brannerite-type MgV2O6 [C2/m]; r²SCAN+U; density ρ: 3.66 g/cm3; decomposition energy (negative if stable): 12 meV per atom
CaTm$_{5}$MgS$_{8}$ [Immm]; r2SCAN; polarization-dependent reflectance difference (555 nm): 9 points